Simulation summary

| Crystal | Symmetry | Method | Result |
|---|---|---|---|
| La2Pd4GeAs3 | P-4m2 | r2SCAN | As 4p electron count per atom (filled states) 3.6; occupied As 4p band center relative to the Fermi level -3.74 eV |
| Ag2ScF5 | Pnma | r2SCAN | Ag 4d electron count per atom (filled states) 10; mean energy of the filled silver 4d states measured from the valence band edge -0.71 eV; Sc 3d electron count per atom (filled states) 1.0; mean energy of the filled scandium 3d states measured from the valence band edge -4.70 eV; F 2p electron count per atom (filled states) 5.6; mean energy of the filled fluorine 2p states measured from the valence band edge -3.99 eV |
| Mg5Ga5Al2 | C2/m | r2SCAN | Ga 4s electron count per atom (filled states) 1.4; occupied Ga 4s band center relative to the Fermi level -6.08 eV; Ga 4p electron count per atom (filled states) 2.7; occupied Ga 4p band center relative to the Fermi level -3.11 eV; Al 3p electron count per atom (filled states) 2.5; occupied Al 3p band center relative to the Fermi level -4.01 eV |
| LaIrAl | Pnma | r2SCAN | La 5d electron count per atom (filled states) 2.3; occupied La 5d band center relative to the Fermi level -2.68 eV; La 4f electron count per atom (filled states) 0.2; occupied La 4f band center relative to the Fermi level -1.94 eV; Ir 5d electron count per atom (filled states) 8.1; occupied Ir 5d band center relative to the Fermi level -2.62 eV |